formula & space group & functional & result \\
\hline
chalcopyrite ZnGeAs$_2$ & I$\bar{4}$2d, No. 122 & r²SCAN & electronic permittivity by r2SCAN 13.52 \\
kesterite Ag$_2$ZnSiS$_4$ & - & HSE06 with spin-orbit coupling where it matters, over all directions & electron effective mass 0.24 m_e \\